DFT results

compound & space group & case & functional & remark & result \\
\hline
ZrV$_{4}$N$_{5}$ & No. 166 & keeping the ZrTi$_{4}$N$_{5}$ lattice & AM05 & - & density of states within about 0.2 eV of the Fermi level 0.762 states/eV per atom \\
ZnSi$_{2}$O$_{5}$ & No. 63 & - & SevenNet-l3i5 (machine-learned potential) & without LO-TO splitting & highest zone-center phonon frequency 891 cm-1 \\
AuCu3Sn4 & P-6m2 & - & PET-OMAD-S (machine-learned potential) & - & volume 19.3 Å³/atom \\
HfZr2Nb2N5 & Cm & - & DFT-PBEsol & - & calculated band gap 0.00 eV \\